LaYBi<sub>2</sub>Se<sub>4</sub> (space group P4/mmm) by PET-OMat-S (machine-learned potential) (remark: doubtful: the cell and its end members may not have kept one structure) → energy of mixing from LaY3Se4 and LaBi3Se4 in the Pm-3m structure 61.78 meV/atom